Calculated properties

Compound  Space group  Functional  Anisotropy constant K [MJ/m³]  MCA energy [meV per magnetic atom]
Ga$_2$CuPt$_4$Mn  P4/mmm  r²SCAN + spin-orbit coupling  3.25  2.3